PtTeY2, thin (11-20)-oriented layer, about 10 Å thick (on the ordered crystal's own axes), with Ir for the outermost Pt by HSE06 → density of states within about 0.2 eV of the Fermi level 0.468 states/eV per atom
La5Sb6Y in C2/m, no. 12, (010) facet, 20.4 Å film by HSE06 → density of states within about 0.2 eV of the Fermi level 0.127 states/eV per atom
MgMn2O8, W incorporated on the Mn sublattice in a sheet, 1 in 6 by mTASK (remark: doubtful: the run may have ended in a false, metastable or unconverged electronic or spin state) → work function 8.64 eV
In7Ni3 in Im-3m, no. 229, neutral In self-interstitial, 40-atom cell, Ni-rich by r²SCAN+rVV10 → formation energy 2.21 eV
ordered LiCl0.5Br0.5 in I-42d, no. 122, Te incorporated on the Cl sublattice, 1 in 8 by PBEsol → net spin moment of the cell 1 μB, largest spin moment on one atom 0.339 μB
Cd4HgZnTe6 in Cm, neutral Te vacancy (site 1 of 6), 36-atom cell, from the pure elements by PET-OMat-S+D3(BJ) (machine-learned potential) → formation energy 2.43 eV
CaO6PbTi2 in P4mm, no. 99, neutral antisite Pb on the Ca sublattice, 40-atom cell by r²SCAN → largest shift of a host atom 0.169 Å
AgAl3As2Te2 in P-4m2, Cd substituting for Ag, 1 in 4 by PET-OMat-S+D3(BJ) (machine-learned potential) → substitution energy 0.05 eV